## tetragonal NiMn2Ge [P4/mmm]
r2SCAN results
bulk elastic modulus: 115 GPa

## monoclinic SnZn3Na2As4 [Cm]
r2SCAN results
density of states at the Fermi energy: 0.007 per eV per atom